First-principles data

| crystal | case | method | remark | ²⁰⁹Bi isotropic hyperfine coupling constant A$_{iso}$ [MHz] | anisotropic ²⁰⁹Bi hyperfine constant b (A∥ = a + 2b) [MHz] |
|---|---|---|---|---|---|
| corundum (Al$_2$O$_3$) | bismuth at the aluminum position, charge +1, spin 1/2, about C3 symmetry, nucleus: Bi with 6 O at 2.08 to 2.22 Å, part of the defect and with the most spin | PBEsol on HSE06 geometries | the isotropic part lacks core polarization | 26581 | 23.0 |